1. Zn2SeO3F2 (space group Pnma): DFT (r2SCAN) main component V_zz of the EFG tensor at F -6.60 ×10²¹ V/m², F quadrupolar asymmetry parameter η_Q 0.42
2. Sn4CuPt3La2 (space group P-4m2): DFT (r2SCAN) main component V_zz of the EFG tensor at La 4.98 ×10²¹ V/m², La quadrupolar asymmetry parameter η_Q 0.43, abs(C_Q) for La 24.8 MHz, max. NQR freq. (La) 5.21 MHz, main component V_zz of the EFG tensor at Cu -0.94 ×10²¹ V/m², Cu quadrupolar asymmetry parameter η_Q 0.00